When an O atom (bonded to 2 In and 1 Ga; 2.99 Å from the defect) at interstitial H (charge -1; as H on metal; nearest metals In at 1.9 Å, In at 1.9 Å, Zn at 2.9 Å, Ga at 3.1 Å and Zn at 3.7 Å) in a-InGaZnO₄ (cooling rate 270 K/ps) is calculated with r²SCAN (remark: not checked against measurements; a learned potential made the glass; usually not the lowest form at this charge; without the cell's charged background, about 0.2 eV higher per unit of positive charge; with the core hole its sign may differ), the O 1s binding energy shift in the initial-state approximation, relative to the O mean in the pristine film is 0.04 eV and the initial-state O 1s core-level binding energy shift relative to the same atom in the defect-free structure is -0.17 eV.